Computed values

According to DFT-PBEsol, CeTaSbO (space group P4/nmm) has an elastic stiffness coefficient c13 of 72.04 GPa, an elastic stiffness coefficient c33 of 121.4 GPa, an elastic stiffness coefficient c44 of 79.91 GPa, a maximum local spin moment of 0.570 μB, a Poisson's ratio (Voigt–Reuss–Hill average) of 0.273 and a longitudinal sound speed in the polycrystalline material of 4.294 km s⁻¹.
According to DFT-r2SCAN, Ta2Nb (space group I4/mmm) has an elastic stiffness coefficient c13 of 158.1 GPa, an elastic stiffness coefficient c33 of 271.0 GPa, an elastic stiffness coefficient c44 of 55.53 GPa, a Poisson's ratio (Voigt–Reuss–Hill average) of 0.369, a longitudinal sound speed in the polycrystalline material of 4.392 km s⁻¹ and a shear sound speed (polycrystalline) of 2.003 km s⁻¹.
According to rVV10, Sr2SCl2 (space group P-3m1, no. 164) (remark: doubtful: it relaxed to a cell whose proportions differ from the given one's by over 8%) has an elastic stiffness coefficient c13 of 30.27 GPa, an elastic stiffness coefficient c33 of 25.90 GPa, an elastic stiffness coefficient c44 of 26.04 GPa and a Poisson's ratio (Voigt–Reuss–Hill average) of 0.308.
According to DFT-PBEsol, TiSi3C4 (space group P-4m2, no. 115) has an elastic stiffness coefficient c13 of 138.3 GPa, an elastic stiffness coefficient c33 of 342.9 GPa, an elastic stiffness coefficient c44 of 74.87 GPa, a Poisson's ratio (Voigt–Reuss–Hill average) of 0.299, a longitudinal sound speed in the polycrystalline material of 9.854 km s⁻¹ and a shear sound speed (polycrystalline) of 5.272 km s⁻¹.
According to DFT-r2SCAN, GdSnO (space group P4/nmm, no. 129) has an elastic stiffness coefficient c13 of 53.46 GPa, an elastic stiffness coefficient c33 of 112.6 GPa, an elastic stiffness coefficient c44 of 21.53 GPa, a maximum local spin moment of 6.918 μB, a Poisson's ratio (Voigt–Reuss–Hill average) of 0.322 and a longitudinal sound speed in the polycrystalline material of 3.868 km s⁻¹.
According to DFT-PBEsol, ZnIn2Se4 (zinc indium selenide) (space group P-42m, no. 111) has an elastic stiffness coefficient c13 of 30.67 GPa, an elastic stiffness coefficient c33 of 53.57 GPa, an elastic stiffness coefficient c44 of 29.23 GPa, a Poisson's ratio (Voigt–Reuss–Hill average) of 0.276, a longitudinal sound speed in the polycrystalline material of 3.461 km s⁻¹ and a shear sound speed (polycrystalline) of 1.925 km s⁻¹.
At the DFT-HSE06 level, RbBeP (space group P-6m2) shows an elastic stiffness coefficient c13 of 7.12 GPa, an elastic stiffness coefficient c33 of 86.73 GPa, an elastic stiffness coefficient c44 of 20.14 GPa, a Poisson's ratio (Voigt–Reuss–Hill average) of 0.202, a longitudinal sound speed in the polycrystalline material of 5.447 km s⁻¹ and a shear sound speed (polycrystalline) of 3.329 km s⁻¹.
According to DFT-HSE06, V2Ga (space group I4/mmm, no. 139) has an elastic stiffness coefficient c13 of 109.7 GPa, an elastic stiffness coefficient c33 of 265.0 GPa, an elastic stiffness coefficient c44 of 120.3 GPa, a Poisson's ratio (Voigt–Reuss–Hill average) of 0.252, a longitudinal sound speed in the polycrystalline material of 6.697 km s⁻¹ and a shear sound speed (polycrystalline) of 3.854 km s⁻¹.